Computed values

rMS-RPBEl predicts that Fr₃HBrCl [C2/m] (remark: doubtful) has an orientationally averaged effective hole mass (harmonic average) of 8.722 m0.